Simulation summary

| compound | symmetry | case | method | remark | result |
|---|---|---|---|---|---|
| YLuNi4Sb2 | P-6m2 | 1 + 1 superlattice | MS-PBEl | - | average DOS within approximately ±0.4 eV of the Fermi level 0.601 states/eV per atom |
| V2Fe | I4/mmm | - | DFT-LDA | - | average DOS within approximately ±0.4 eV of the Fermi level 1.127 states/eV per atom; highest spin moment of any atom 0.127 Bohr magnetons; spin polarisation near the Fermi level 10.49 % |
| Ba2Mg4Au2ZnCd | P4mm | 2 + 2 superlattice | GGA-PBEsol | doubtful | average DOS within approximately ±0.4 eV of the Fermi level 0.582 states/eV per atom |
| lutetium nickel antimonide LuNi2Sb | No. 194 | - | MS-PBEl | - | average DOS within approximately ±0.4 eV of the Fermi level 0.575 states/eV per atom |
| La2Pd4Sb2AsP | No. 115 | 1:1 superlattice | r2SCAN+SOC | - | average DOS within approximately ±0.4 eV of the Fermi level 0.361 states/eV per atom |
| titanium vanadium nitride TiVN2 | No. 164 | 3:3 superlattice | GGA-PBEsol | - | average DOS within approximately ±0.4 eV of the Fermi level 0.629 states/eV per atom |
| Hf-Zr-Ru-Ir compound Hf3Zr3Ru4Ir2 | No. 123 | 1:1 superlattice | HSE06 hybrid DFT | - | average DOS within approximately ±0.4 eV of the Fermi level 0.392 states/eV per atom |
| Ti2Nb2MoCo3 | P4mm | 2 + 2 superlattice | MS-B86bl | - | average DOS within approximately ±0.4 eV of the Fermi level 0.680 states/eV per atom; spin polarisation near the Fermi level 35.84 %; highest spin moment of any atom 1.483 Bohr magnetons |
| 2H-TaS2 | - | - | r2SCAN+D3(BJ) | - | average DOS within approximately ±0.4 eV of the Fermi level 0.612 states/eV per atom |
| Nb-Ta-Ti-Mo compound Nb3TaTiMo2 | No. 160 | 1:1 superlattice | HSE06 hybrid DFT | - | average DOS within approximately ±0.4 eV of the Fermi level 0.814 states/eV per atom |
| W-Ni compound WNi4 | No. 71 | - | GGA-PBEsol | doubtful: the average over energy may be far from the value at the Fermi level itself, and can even change the other way | average DOS within approximately ±0.4 eV of the Fermi level 1.328 states/eV per atom |
| Ca6Mg2CN | No. 123 | 2:2 superlattice | DFT-LDA | - | average DOS within approximately ±0.4 eV of the Fermi level 0.828 states/eV per atom |